DFT results

compound & symmetry & case & functional & remark & result \\
\hline
GaMe3 adsorbed on Ge(100)-(2×1), with one H on each dimer atom & - & coverage 0.78 per nm², intact & ωB97M-V//r2SCAN+rVV10 & not checked against measurements; at best metastable, as a reacted form is lower in r2SCAN+rVV10 & adsorption energy (negative if bound) -0.56 eV \\
bare Au(111) substrate & - & ordered monolayer of the thiol C11H25NS (R-SH → RS* + ½ H2, R = 11-aminoundecyl), 4.58 molecules per nm², 1 per cell & rev-vdW-DF2 & this kind of calculation missed its lab check; without the metal adatoms that real thiolates bind; such tilts were far too large; without the herringbone reconstruction & tilt of the tails from the surface normal 39 degrees \\
(111)-oriented TiN terminated by a full monolayer of NH instead of the next plane of nitrogen & - & reaction N-H* + RuO4 → N* and (RuO4·H)*, 0.93 nm² cell & rev-vdW-DF2//r2SCAN+rVV10 & r2SCAN+rVV10 missed its lab check on barriers; a structure isn't fully relaxed; includes a rearrangement of the surface & activation barrier (from the adsorbed state) 0.53 eV \\
orthorhombic B2Mo2Os & Pnnm, #58 & r2SCAN structure, axes c < a < b & DFT-HSE06 & - & ballistic conductance per area (across the (111) plane) 0.679 ×10¹⁵ S/m² \\
2H-tungsten disulfide & - & substitutional H impurity at the S site & r2SCAN+rVV10 & - & Bader charge of the H atom (defect charge +1) -0.44 e; Bader charge of the H atom (defect charge 0) -0.43 e \\
F-terminated amorphous Al2O3 (7.2 F nm⁻²) & - & surface Al atom (bonded to 4 O and F, and to F of the adsorbate; 1.8 Å below the adsorbate-free surface's top heavy atom) beside intact adsorbed NF3, coverage 0.90 per nm² & HSE06 ΔSCF on r2SCAN+rVV10 geometries & its lab check passed, but had no case like this; one small patch, and a learned potential made the glass; the surface is metastable, as it has a lower form; partly dissociated, with a bond stretched by over 18%; at best metastable, as a reacted form is lower & core-level Al 2p3/2 binding-energy shift (relative to the substrate's own line) 0.89 eV \\
Ge-doped polar orthorhombic (Pca2_1) ZrO2 with Ge on 3.12% of the cation sites and uncompensated vacancies on 1.56% of the O sites & - & stress-free, one quasi-random Zr31GeO63 cell, single domain, axis 1 the long one and 3 along the polarization as counted from fluorite & DFT (LDA) & not checked against measurements & elastic constant C44 82 GPa; elastic constant C55 87 GPa; elastic constant C66 117 GPa \\
gas-phase reaction MoO2I2 + H2 → MoO2HI + HI & - & - & ωB97M-V//PBE0-D3(BJ) & not checked against measurements & reaction enthalpy at 298 K 115.3 kJ/mol; Gibbs energy of reaction at 298 K and 1 bar 105 kJ/mol; Gibbs energy of reaction at 500 K and 1 bar 97 kJ/mol; Gibbs energy of reaction at 700 K and 1 bar 90 kJ/mol \\
gas-phase reaction AsF3 + H2O → AsF2(OH) + HF & - & - & PBE0-D3(BJ) & - & magnitude of the transition state's imaginary frequency 396 cm-1; O-H distance in the transition state (breaking bond) 1.067 Å; As-F distance in the transition state (breaking bond) 2.075 Å; F-H distance in the transition state (forming bond) 1.344 Å; As-O distance in the transition state (forming bond) 1.960 Å \\
amorphous InZnO_x (In/Zn = 1/5) & - & O atom (of a hydroxyl; neighbours Zn at 2.01 Å (which has 4 O), Zn at 2.03 Å (4 O), Zn at 2.10 Å (4 O); H at 0.977 Å; 0.98 Å from the defect) at interstitial H (charge -1; as a hydroxyl; nearest metals In at 2.3 Å, Zn at 2.4 Å, Zn at 2.5 Å, Zn at 2.5 Å and Zn at 2.6 Å) & DFT-r2SCAN & such values missed their lab check; a learned potential made the glass; metals trap two of the electrons, and in HSE06 such forms are almost never as stable as charge +1 & quadrupole coupling C_Q of ¹⁷O -5.56 MHz; field-gradient asymmetry η 0.12 \\
Ta(NH2)Cl3* → Ta(HCl)(NH)Cl2* on the N-terminated ε-TaN(10-11) surface & - & - & r2SCAN+rVV10//rev-vdW-DF2 & the same calculation in rev-vdW-DF2 missed its lab check & activation barrier from the adsorbed reactant 1.92 eV \\
cubic niobium & Im-3m, #229 & Pb on Nb's site at the top of the slip by 1/2[1-11] on (110) & DFT-r2SCAN & not checked against measurements & segregation energy (on the site nearest the fault plane, negative if bound) 0.074 eV; change in the fault energy per 1% of sites (estimated for a dilute random solution) 18.9 mJ/m² \\
antipolar orthorhombic (Pbca) ZrO2 with Ce on 6.25% of the cation sites & - & clamped to the polar phase's (001) plane at -2% biaxial strain, in its own lowest orientation, one quasi-random Zr30Ce2O64 cell & r2SCAN+rVV10 & - & volume per cation site 34.14 Å³; mean in-plane stress (positive if tensile) 0.1 GPa \\
amorphous phase of In-Ga-Zn-O with 3:1:1 cation stoichiometry & - & Ga atom (bonded to 4 O; 3.32 Å from the defect) at an O vacancy holding one H (charge +1; as H on metal; the missing O was bonded to 2 In and 1 Ga; nearest metals Ga at 1.6 Å, In at 2.2 Å, In at 2.6 Å, In at 3.2 Å and In at 3.6 Å) & LAK on r2SCAN geometries & such values missed their lab check; a learned potential made the glass; the sign means little, as η is near 1 & quadrupole coupling C_Q of ⁷¹Ga -13.3 MHz \\
trisilylamine adsorbed on fluorinated β-Ga2O3(010), with 2.9 terminal F and 8.7 bridging F per nm² & - & coverage 0.73 per nm², intact & HSE06-D3//r2SCAN+rVV10 & not checked against measurements; the surface is metastable, as it has a lower form; at best metastable, as a reacted form is lower in r2SCAN+rVV10 & adsorption energy (negative if bound) -1.30 eV \\
NH2/NH-terminated β-Si3N4(0001) (6.0 NH2 nm⁻², 6.0 NH nm⁻²) & - & reaction Hf-N-H* + AlCl3 → Hf-N-AlCl2* + HCl (next cycle's ligand exchange; following N-H* + HfCl4 → N-HfCl3* + HCl and then N-HfCl3* + NH3 → N-HfCl2(NH2)* + HCl and then N-HfCl2(NH2)* + NH3 → N-HfCl(NH2)2* + HCl and then N-HfCl(NH2)2* + NH3 → N-Hf(NH2)3* + HCl; the grafted Hf is bonded to one N and two NH2 of the surface), 1.50 nm² cell & RPBE//r2SCAN+rVV10 & not checked against measurements & adsorption energy before reaction (negative if bound) -1.93 eV; reaction energy (from the separated reactants to the separated products) -0.94 eV; reaction energy (from the separated reactants to the adsorbed products, before desorption) -1.06 eV; desorption energy of the gaseous product 0.12 eV \\